- NiRhP in P4/nmm, tetragonal: DFT-r2SCAN average volume per atom 12 Å^3/atom
- K2Ti2O5 in C2/m, monoclinic: DFT-HSE06 average volume per atom 16 Å^3/atom
- Sr4SiI3Br in C2/m, monoclinic: DFT-r2SCAN average volume per atom 40 Å^3/atom
- Cd2CoFeO6 in R-3, rhombohedral: r2SCAN+U density 6.94 g/cm^3, energy relative to the most stable decomposition products 135 meV atom⁻¹, total DOS at the Fermi energy 0.26 per eV per atom
- K3Sn2I7 in I4/mmm, tetragonal: DFT-r2SCAN formation energy -1.1 eV per atom
- MgMn2O4 in I41/amd, tetragonal, gap: HSE06, wavelength: 589, thickness: 500: r2SCAN+U with independent particles and HSE06's gap, at 589 nm real part of the refractive index at 589 nm (provided the direct gap exceeds the photon energy) 2.08, optical birefringence at λ = 589 nm (provided ħω is below the direct bandgap) 0.309
- TlAgCd2Se4 in I-4, tetragonal: r2SCAN+rVV10 density 6.20 g/cm^3, energy relative to the most stable decomposition products 22 meV atom⁻¹, cohesive energy 2.83 eV per atom
- KMo2O6 in P4/mmm, tetragonal: r2SCAN+U average volume per atom 13 Å^3/atom
- Ba2ThSb4 in R-3m: DFT-r2SCAN density 6.26 g/cm^3, energy relative to the most stable decomposition products 86 meV atom⁻¹, cohesive energy 3.92 eV per atom, total DOS at the Fermi energy 0.12 per eV per atom
- orthorhombic SiSe2 in Ibam: diffusion Monte Carlo on cohesion (with LDA's fixed nodes, against r2SCAN+rVV10) change in cohesive energy on going from DFT to diffusion QMC -0.13 eV per atom
- TlCu2VO4 in P-421c: DFT-r2SCAN density 5.78 g/cm^3, cohesive energy 4.72 eV per atom
- CaBi2Cl2 in R-3m, rhombohedral: DFT-HSE06 computed band gap E_g 1.0 eV
- YMnGa in P-62m, hexagonal, transition: Néel: PBE force theorem θ_CW (magnetic force theorem) -495 K
- Eu2Rh5B4 in Fmmm, orthorhombic: DFT-r2SCAN largest atomic magnetic moment 6.69 μB, saturation magnetic polarisation J_s 1.01 T, absolute spin polarisation at the Fermi level 72 %, FM stabilisation energy against the most favourable competing order 15 meV per magnetic atom
- (SF3)(AsF6) in P63, hexagonal: r2SCAN+D4 density 2.81 g/cm^3, energy relative to the most stable decomposition products 9 meV atom⁻¹
- MgRhIn2 in Cmcm, orthorhombic: DFT-r2SCAN bulk elastic modulus 84 GPa
- CsCr5S8 in C2/m, monoclinic: DFT-HSE06 band gap narrowing due to parallel spin alignment (HSE06) 0.34 eV, E_g (HSE06, FM) 1.73 eV
- CsNaHfF6 in P4/nmm, tetragonal: DFT-r2SCAN density 4.28 g/cm^3, energy relative to the most stable decomposition products 27 meV atom⁻¹, cohesive energy 5.15 eV per atom
- Th3Pt3Sb4 in R3m, rhombohedral: r2SCAN+rVV10 average volume per atom 29 Å^3/atom
- CeLu2Si2C in P4/mmm, tetragonal: DFT-r2SCAN largest atomic magnetic moment 0.91 μB, saturation magnetic polarisation J_s 0.00 T, absolute spin polarisation at the Fermi level 0.0 %, FM stabilisation energy against the most favourable competing order -8 meV per magnetic atom
- Rb2AgF6 in I4/mmm: DFT-r2SCAN magnetic moment 0.0 μ_B/atom
- Li3SbO4 in P2/c: DFT-HSE06 computed band gap E_g 5.2 eV
- YAsS in Pnma, orthorhombic: r2SCAN+rVV10 formation energy -1.8 eV per atom
- NbVF6 in Fm-3m, cubic: DFT-r2SCAN largest atomic magnetic moment 2.10 μB, saturation magnetic polarisation J_s 0.00 T